Task: estimate the TM result for PdSrP (P6_3/mmc).
Answer: volume 22 Å³/atom